Calculated properties

[r2SCAN] beta-SbO2, (1 1 0)-oriented surface, 10.1 Å slab: surface energy γ = 1.5 J m⁻²
[SevenNet-0+D3(BJ) (machine-learned potential)] zinc-blende InP [F-43m], (110) surface, 8.3 Å film: surface energy γ = 0.7 J m⁻²; vs measured: surface energy = 0.86 J/m² ((110) face, fracture surface energy)
[PBE+D4] CsRbO2 [No. 44], (1 0 0)-oriented surface, 4.2 Å slab (remark: doubtful: it includes the strain energy of another functional's geometry): surface energy γ = 0.3 J m⁻²
[EAM (force field)] Au2Cu [No. 164], (0001)-oriented surface, 19.8 Å slab: surface energy γ = 1.0 J m⁻²